| Compound | Symmetry | Functional | Result |
|---|---|---|---|
| monoclinic Mn2TiS4 | Cm | r2SCAN | average volume per atom 18.3 Å^3/atom |
| triclinic C11H11Br2NO5 | P-1 | r²SCAN+rVV10 | m*_DOS (electrons) 8.1 m_e; effective density of states at the conduction band edge at 300 K 5.8e+20 cm^-3; energy of the next conduction band above the lowest one 0.47 eV; hole effective mass 9.8 m_e; m*_DOS,h 7.1 m_e; effective density of states in the valence band at 300 K 4.7e+20 cm^-3 |